Calculated properties

Ga_Ni defect 1.4 Å beneath the Al-terminated (100) surface of NiAl | r2SCAN+rVV10 on rescaled rev-vdW-DF2 geometries (remark: the same calculation in rev-vdW-DF2 missed its lab check on pure metals; the clean slab may be magnetic; run without spin, though it may be magnetic; metastable, as the impurity lies over 1 eV lower away from the site) | substitution energy (Ga taken from gaseous GaH3 minus 3/2 H2, Ni returned to ferromagnetic solid Ni): 0.40 eV